DFT (PBEsol) predicts that Al2In2AsSb3 (#5) has a Vickers hardness (empirical model) of 3.969 GPa, a speed of sound (longitudinal, polycrystalline) of 4.164 km/s, a transverse sound velocity vt of the polycrystalline aggregate of 2.293 km/s and a Debye temperature derived from elastic moduli of 244.7 K.